DFT results

crystal; space group; case; functional; remark; result
(110)-oriented Ti₃Co₂ surface; P4/mmm, No. 123; 6.2 Å slab; r2SCAN+rVV10; doubtful; net magnetization 0.13 Bohr magnetons per atom
Na4SnSe4; P-421c; (001) surface, 3.6 Å film; DFT-PBEsol; -; surface energy γ 0.30 J m⁻²
URhAl; P6̄2m, No. 189; iridium incorporated on the rhodium sublattice (next to 6 Al and 3 U), sublattice concentration 1/9; DFT-PBEsol; -; "unit cell dimension a 6.714 Å; lattice parameter c 4.135 Å; average nearest-neighbor distance at the 9-coordinate dopant site 2.692 Å; ΔV_atom/V_atom 0.130 %"
Pt₅NiCu₆; Immm, No. 71; -; MS-PBEl; -; electronic DOS in a window of about ±0.4 eV centered on the Fermi energy 1.167 states/eV per atom
ZrTi₃N₂; Amm2, No. 38; -; DFT-PBEsol; -; compression modulus 208 GPa
(100)-oriented Pd₂GeSi surface; P2₁, No. 4; 4.9 Å slab; DFT (LDA); -; workfunction 4.75 eV
RaCd₂As₂; P3̄m1, No. 164; -; PET-MAD-S 1.6 (machine-learned potential); -; "Voigt–Reuss–Hill shear modulus 14.39 GPa; isotropic Young's modulus in the Voigt–Reuss–Hill (VRH) scheme 39.00 GPa; C11 74.25 GPa; C12 28.02 GPa; C13 31.92 GPa; C33 71.30 GPa"
Cs2TaBr4I2; I4/mmm; -; DFT-r2SCAN; -; ΔHf -1.52 eV/atom
α-SrCN2; Pnma; Pb substituting for Sr, 1 in 8; DFT-HSE06; -; "unit cell dimension a 12.48 Å; cell parameter along the b axis 3.980 Å; lattice parameter c 5.429 Å; average nearest-neighbor distance at the 6-coordinate dopant site 2.684 Å; ΔV_atom/V_atom 0.508 %"
AuAl8; I4/mmm; (001) surface, 6.0 Å film; DFT-r2SCAN; -; calculated band-gap energy 0.00 eV
TaS₄; C2/c, No. 15; iodine incorporated on the sulfur sublattice (site 4 of 4), sublattice concentration 1/32; HSE06+D3(BJ); doubtful: it includes the strain energy of another functional's geometry; ΔE_sub 0.53 eV
MoNi₂; I4/mmm, No. 139; -; MACE-MPA-0 (machine-learned potential); -; "Voigt–Reuss–Hill shear modulus 60.93 GPa; isotropic Young's modulus in the Voigt–Reuss–Hill (VRH) scheme 165.3 GPa; C11 312.2 GPa; C12 92.08 GPa; C13 156.5 GPa; C33 295.4 GPa"
RbCrS2O8; P-3; P substituting for O (4-fold site), 1 in 24; DFT-r2SCAN; -; max. atomic spin moment ms 2.563 μ_B
CaPt₅Sb; P1̄, No. 2; indium incorporated on the antimony sublattice, sublattice concentration 1/6; DFT-PBEsol; doubtful: the cells may differ in a second way, such as a distortion that only some of them made, so their differences needn't come from the stated change; electronic DOS in a window of about ±0.4 eV centered on the Fermi energy 0.634 states/eV per atom
Pt₉CuZn₂; P4/mmm, No. 123; gold incorporated on the zinc sublattice, 25% Au doping; rev-vdW-DF2; -; electronic DOS in a window of about ±0.4 eV centered on the Fermi energy 0.839 states/eV per atom
Li₂SeO₄; P4₁22, No. 91; -; MACE-MPA-0+D3(BJ) (machine-learned potential); -; "C44 66.52 GPa; ω_max(Γ) of the simulation cell 730.1 cm^-1; ν_VRH 0.281; longitudinal sound speed in the polycrystalline material 6.238 km s⁻¹; isotropic aggregate VS 3.440 km s⁻¹; Debye temperature from elastic constants 530.9 K"
Mg₅Pd₆Sn; P2/m, No. 10; -; DFT-PBEsol; -; ΔHf -0.70 eV/atom
Zr₄ZnGaC₂; P6̄m2, No. 187; -; DFT-r2SCAN; -; electronic DOS in a window of about ±0.4 eV centered on the Fermi energy 0.525 states/eV per atom
(100)-oriented Cu₂GeS₂Te surface; Imm2, No. 44; 5.9 Å slab; DFT-r2SCAN; -; "⟨dNN⟩ 2.287 Å; separation of the film's two opposite outermost atomic planes 4.416 Å; shortest interatomic distance 2.203 Å"
Zr₂RhNiCu₂In₂; P4̄m2, No. 115; neutral nickel-on-copper antisite defect (site 1 of 2), calculated in a cell of 32 atoms; DFT-HSE06; -; electronic DOS in a window of about ±0.4 eV centered on the Fermi energy 0.448 states/eV per atom
Ti₃Pd₃Ge₂Si; P6̄2m, No. 189; -; PET-OMat-S (machine-learned potential); -; volume per atom 15.5 Å3/atom
Hf5In; P-62m; (10-10) surface, 4.7 Å film; r2SCAN+D3(BJ); -; electronic DOS in a window of about ±0.2 eV centered on the Fermi energy 1.809 states/eV per atom
Sc₂Pd₈Te; P4/mmm, No. 123; neutral palladium-on-scandium antisite defect, calculated in a cell of 33 atoms; DFT-r2SCAN; -; electronic DOS in a window of about ±0.4 eV centered on the Fermi energy 0.437 states/eV per atom
double perovskite Ba₂MgMoO₆; -; -; DFT-HSE06; -; volume per atom 13.2 Å3/atom